{"compound": "amorphous InGaZnO4 (cooled at 270 K/ps)", "system": "O atom (bonded to 2 Ga and 2 Zn at 1.89 to 2.15 Å), defect-free, quenched sample 7", "method": "LAK on r2SCAN geometries", "remark": "such values missed their lab check; a learned potential made the glass", "quadrupole coupling C_Q of ¹⁷O [MHz]": -2.22}
{"compound": "NbAs", "space_group": "I41md", "system": "free-standing 2.36 nm thick (001) film, 16 atomic layers, unlike faces with the top one Nb-terminated, 300 K, current along the less conductive in-plane <100> axis", "method": "r²SCAN", "remark": "not checked against measurements; magnetic here, unlike the bulk, perhaps spuriously", "ballistic conductance per width [G₀/nm]": 5.60, "ballistic conductance per cross-sectional area [×10¹⁵ S/m²]": 0.184, "ratio to the bulk's ballistic conductance per area": 3.65, "ratio to the bulk's conductivity (at the same constant relaxation time)": 2.83, "share of the ballistic conductance in the majority spin channel [%]": 53}
{"compound": "antipolar Pbca phase of HfO2 with 3.12% of the cations replaced by Gd, another 3.12% by Sc and 1.56% of the O atoms removed for charge compensation", "system": "zero pressure, one Hf30GdScO63 SQS", "method": "LDA", "remark": "not checked against measurements", "energy relative to the polar Pca21 phase [meV per formula unit]": -12.0}
{"compound": "clean Al(111)", "system": "surface Al atom (bonded to 7 Al, and to O of the adsorbate; 0.3 Å above the adsorbate-free surface's top heavy atom) beside intact adsorbed acetylacetone (enol), surface concentration Γ = 0.91 nm⁻²", "method": "PBEsol ΔSCF on r2SCAN+rVV10 geometries", "remark": "its lab check passed, but had no case like this", "core-level Al 2p3/2 binding energy (from the Fermi level, calibrated to one measured line) [eV]": 73.13, "core-level Al 2p3/2 binding-energy shift (relative to the substrate's own line) [eV]": 0.48}
{"compound": "single gas-phase pair of neutral K and Hg atoms", "system": "zero of energy at infinitely separated atoms, lowest electronic state obtained", "method": "scalar-relativistic LDA", "remark": "not checked against measurements", "interaction energy (2.2 Å apart) [eV]": 2.379, "interaction energy (2.4 Å apart) [eV]": 1.145, "interaction energy (2.6 Å apart) [eV]": 0.460, "interaction energy (2.8 Å apart) [eV]": 0.088, "interaction energy (3 Å apart) [eV]": -0.103, "interaction energy (3.25 Å apart) [eV]": -0.203}
{"compound": "vapor-phase Rh(PF3)4 splitting into neutral Rh(PF3)3 and PF3 fragments", "method": "B2GP-PLYP-D3(BJ)//ωB97X-D3(BJ)", "remark": "not checked against measurements", "bond dissociation energy at 0 K [eV]": 1.48}
{"compound": "Ge in place of one Ta atom 0.6 Å below the N-terminated ε-TaN(10-11) surface", "system": "Ge relaxes off the site", "method": "RPBE on rescaled rev-vdW-DF2 geometries", "remark": "the same calculation in rev-vdW-DF2 missed its lab check on pure metals", "substitution energy (Ge taken from solid Ge, Ta returned to solid Ta) [eV]": 1.34}
{"compound": "vacuum-separated HfO2 (001) slab containing 6 cation planes and constructed from the non-centrosymmetric orthorhombic structure (space group Pca2_1)", "system": "polar axis c, 1×2 cell, with 2 × (OH⁻ added on the positive face and H⁺ added on the negative face), doped with 1 Si for Hf per 52 Å² cell, dopants in the middle layers", "method": "r2SCAN+rVV10", "remark": "not checked against measurements", "solution energy (taking up α-cristobalite and giving off monoclinic HfO2) [eV per Si]": 1.420}
{"compound": "the aqueous equilibrium [Ni(H2O)6]²⁺ + C6H8N3O2⁻ ⇌ [Ni(C6H8N3O2)(H2O)3]⁺ + 3 H2O", "system": "ligand, in any protonation state: L-histidinate", "method": "PBE0-D3(BJ)/SMD//B3LYP-D4 with no outer waters", "remark": "the same calculation in ωB97M-V/SMD missed its lab check; the method's mean absolute error on like measurements is 8.8 log units", "log10 of the binding constant at 25 °C": 22.9}
{"compound": "gas-phase reaction Si(CH3)3(N(CH3)2) → Si(CH3)3(NCH3) + CH3", "method": "optB88-vdW//PBE0-D3(BJ)", "reaction enthalpy at 298 K [kJ/mol]": 334.7}
{"compound": "NiAl", "space_group": "Pm-3m", "system": "Al-ended (100) surface, unreconstructed", "method": "PBEsol", "remark": "not checked against measurements", "work function [eV]": 4.0}
{"compound": "Nb on Hf's site beside a vacancy of S in free-standing monolayer 1T-HfS2", "method": "r2SCAN+rVV10", "remark": "such values missed their lab check", "transition level above valence band (+2/+1) [eV]": 0.74, "transition level below conduction band (+2/+1) [eV]": 0.88, "transition level relative to the vacuum level (+2/+1) [eV]": -5.96, "transition level above valence band (+1/0) [eV]": 1.20, "transition level below conduction band (+1/0) [eV]": 0.43, "transition level relative to the vacuum level (+1/0) [eV]": -5.51}
{"compound": "N in place of one Si atom 5.3 Å below the Si-terminated ZrSi2(021) surface", "system": "axes c < a < b", "method": "r2SCAN+rVV10 on rescaled rev-vdW-DF2 geometries", "remark": "the same calculation in rev-vdW-DF2 missed its lab check on pure metals", "substitution energy (N taken from gaseous NH3 minus 3/2 H2, Si returned to solid Si) [eV]": 3.05}
{"compound": "amorphous oxide with a metal composition of In:Ga:Zn = 1:3:6", "system": "O atom (neighbours Ga at 1.89 Å (which has 4 O), Ga at 1.91 Å (4 O), Zn at 2.06 Å (5 O), Zn at 2.11 Å (4 O)), defect-free, melt-quenched sample 1, broadened by 1 eV, energy scale aligned to the experimental peak of ZnO", "method": "r2SCAN with a full core hole", "remark": "not checked against measurements; a learned potential made the glass", "peak cross-section of the O K-edge absorption (the only peak) [Mb]": 1.53}
{"compound": "gas-phase reaction ZrCpCl3 → ZrCpCl2 + Cl", "method": "a collision-limit estimate on ωB97M(2)//PBE0-D3(BJ) with Lindemann falloff", "remark": "not checked against measurements", "log10 of an upper bound on the rate constant in s⁻¹ (300 °C, in 100 Pa of N2)": -25.3}
{"compound": "O on an interstitial site at the (113) twin boundary in C54-structured TiSi2", "system": "one solute per 0.72 nm² of boundary, lattice parameters ordered a < b < c", "method": "r²SCAN", "remark": "not checked against measurements; the fracture surfaces are metastable", "Rice-Wang change in the work of separation per solute atom (negative if embrittling) (solute at its most stable site on either fracture surface) [eV]": -1.51, "change in the work of separation per area (solute at its most stable site on either fracture surface) [J/m²]": -0.34, "free-surface segregation energy from an interstitial site in bulk TiSi2 (negative if bound) (solute at its most stable site on either fracture surface) [eV]": -3.61}
{"compound": "Cu", "space_group": "Fm-3m", "system": "free-standing 0.89 nm thick (100) film, 5 atomic layers, 300 K, current along [001]", "method": "PBEsol on rescaled r2SCAN geometries", "remark": "not checked against measurements", "ballistic conductance per width (Fermi level shifted by -0.2 eV) [G₀/nm]": 11.1, "ballistic conductance per width (Fermi level shifted by -0.1 eV) [G₀/nm]": 11.3, "ballistic conductance per width (Fermi level shifted by +0.1 eV) [G₀/nm]": 12.5, "ballistic conductance per width (Fermi level shifted by +0.2 eV) [G₀/nm]": 13.0}
{"compound": "one Al atom on free-standing monolayer 1H-TaS2 with one S vacancy in the upper face", "system": "where it lands from above, in a periodic sheet of 47 atoms", "method": "rev-vdW-DF2", "work function (on the atom's side) [eV]": 5.60}
{"compound": "HfSi2", "space_group": "Cmcm", "system": "off-center N on Si's site, the 4c Si site whose nearest neighbor is Si at 2.39 Å", "method": "PBEsol", "remark": "not checked against measurements", "formation energy relative to that of N's most stable site (extreme Hf-rich limit, where a native defect costs no energy) [eV]": 0.00, "formation energy relative to that of N's most stable site (extreme Si-rich limit, where a native defect costs no energy) [eV]": 1.50, "formation energy relative to that of N's most stable site (chemical potentials midway between their two extremes) [eV]": 0.16}
{"compound": "silicon carbide", "space_group": "P63mc", "system": "interstitial nickel at the basal 90° Shockley partial with an silicon core, 4H polytype, Burgers vector 1/3⟨1-100⟩, line along ⟨11-20⟩, glide plane (0001), core structure: glide set, with the double-period reconstruction, one defect per 12.3 Å of line", "method": "HSE06 on r2SCAN geometries", "remark": "the same calculation in r2SCAN missed its lab check in Si", "binding energy to the dislocation (positive if they attract, Fermi level 0.6 eV above the valence band) [eV]": 2.45, "binding energy to the dislocation (positive if they attract, Fermi level 2.91 eV above the valence band) [eV]": 1.91}
{"compound": "HZO", "space_group": "P21", "system": "Ti_{Hf} center, alloy with an ordered atomic arrangement", "method": "HSE06", "remark": "this method missed its lab check on levels", "emission width at 300 K (hole capture at charge -1) [eV]": 0.68}
{"compound": "first saddle point on the pathway for aqueous-phase Si–N cleavage by NH3 in a Si(NH2)2(OH)–NHSiH3 cluster representing silicon nitride", "system": "3 further explicit waters, etchant at 1 mol/L, associative path; at this point: Si-N forms", "method": "B3LYP-D4/C-PCM", "Si-N distance (bond to the leaving group) [Å]": 1.722, "magnitude of the imaginary frequency [cm-1]": 94, "Si-N distance (forming bond) [Å]": 2.685, "angle between the forming bond and the bond to the leaving group [degrees]": 79}
{"compound": "the aqueous cleavage of the Si-H bond of Si(GeH3)(SiH3)2-H (a cluster model of SiGe) by OH⁻", "system": "3 further explicit waters, etchant at 1 mol/L, associative path", "method": "ωB97M-V/SMD//B3LYP-D4", "remark": "this method missed its lab check", "Gibbs energy of the reactant complex relative to the separated reactants (25 °C) [kJ/mol]": 31.5, "Gibbs energy of the first transition state relative to the separated reactants (Si-O forms, 25 °C) [kJ/mol]": 53.2, "Gibbs energy of the intermediate relative to the separated reactants (adduct, 25 °C) [kJ/mol]": 22.3, "Gibbs energy of the second transition state relative to the separated reactants (Si-H breaks and H transfer, 25 °C) [kJ/mol]": 77.6, "Gibbs energy of the product complex relative to the separated reactants (25 °C) [kJ/mol]": -52.0}
{"compound": "the bcc Mo(110) / C54 TiSi2(001) junction", "system": "listed from the bottom up, matched at 11:4 surface cells, strained by up to 2%, each crystal's close-packed rows turned from the last one's by 12°, with a the shortest axis and c the longest", "method": "r2SCAN + Landauer transport", "remark": "this method missed its lab check on sharp joins of pure metals; an idealized interface", "specific resistance [fΩ m²]": 1.77, "mean electron reflection probability (incident from the lower Mo) [%]": 72.4, "mean electron reflection probability (incident from the upper TiSi2) [%]": 40.1, "Landauer conductance per area [×10¹⁵ S/m²]": 0.3186}